Calculated properties

compound	space group	theory	result
LiMoO2	R-3m	r²SCAN+U	mean net atomic charge of Li from Bader analysis 0.91 e; mean net atomic charge of Mo from Bader analysis 1.84 e; mean net atomic charge of O from Bader analysis -1.38 e
La2NiRh3Ga4	P-4m2	r²SCAN	mean net atomic charge of La from Bader analysis 1.59 e; mean net atomic charge of Ni from Bader analysis -0.41 e; mean net atomic charge of Rh from Bader analysis -1.10 e; mean net atomic charge of Ga from Bader analysis 0.13 e
rhombohedral CsRb<sub>2</sub>YI<sub>6</sub>	R3, #146	r²SCAN+rVV10	mean net atomic charge of Cs from Bader analysis 0.82 e; mean net atomic charge of Rb from Bader analysis 0.84 e; mean net atomic charge of Y from Bader analysis 2.00 e; mean net atomic charge of I from Bader analysis -0.75 e
cubic NiRhZnAl	F-43m, #216	r²SCAN	mean net atomic charge of Ni from Bader analysis -0.62 e; mean net atomic charge of Rh from Bader analysis -1.65 e; mean net atomic charge of Zn from Bader analysis 0.35 e; mean net atomic charge of Al from Bader analysis 1.93 e
tetragonal Ir<sub>4</sub>InSn<sub>6</sub>	I-42m, #121	r²SCAN	mean net atomic charge of Ir from Bader analysis -1.15 e; mean net atomic charge of In from Bader analysis 0.57 e; mean net atomic charge of Sn from Bader analysis 0.67 e
tetragonal ZrSnPo	P4/nmm, #129	r²SCAN+rVV10	mean net atomic charge of Zr from Bader analysis 1.44 e; mean net atomic charge of Sn from Bader analysis -0.56 e; mean net atomic charge of Po from Bader analysis -0.88 e
rhombohedral LaYAs<sub>2</sub>	R-3m, #166	r²SCAN+rVV10	mean net atomic charge of La from Bader analysis 1.66 e; mean net atomic charge of Y from Bader analysis 1.83 e; mean net atomic charge of As from Bader analysis -1.75 e
CaLaAl2Si2	P-3m1	r²SCAN	mean net atomic charge of Ca from Bader analysis 1.35 e; mean net atomic charge of La from Bader analysis 1.33 e; mean net atomic charge of Al from Bader analysis 1.17 e; mean net atomic charge of Si from Bader analysis -2.51 e